Simulation summary

compound	system	functional	result
Ir(CH3C(O)CHC(CH2)O)(acac) adsorbed on Al/Ir-terminated IrAl(110)	acac: acetylacetonate	rev-vdW-DF2	longest carbon-oxygen bond length in the adsorbate 1.39 angstrom; longest iridium-oxygen bond length in the adsorbate 2.04 angstrom
Co(CH3C(O)CHC(CH2)O) adsorbed on Co/Si-terminated CoSi(100)	-	rev-vdW-DF2	longest carbon-oxygen bond length in the adsorbate 1.28 angstrom
Al(acac)(CH3) adsorbed on Mo(111)	acac: acetylacetonate	rev-vdW-DF2	longest carbon-oxygen bond length in the adsorbate 1.43 angstrom
Ni(CH3N(CH3)CH2C(CH3)O)(dmap) adsorbed on Si-terminated NiSi2(111)	dmap: 1-dimethylamino-2-propoxide	rev-vdW-DF2	longest carbon-oxygen bond length in the adsorbate 1.43 angstrom; intra-adsorbate Ni–N bond length 2.08 angstrom; longest carbon-nitrogen bond length in the adsorbate 1.51 angstrom; intra-adsorbate Ni–O bond length 1.92 angstrom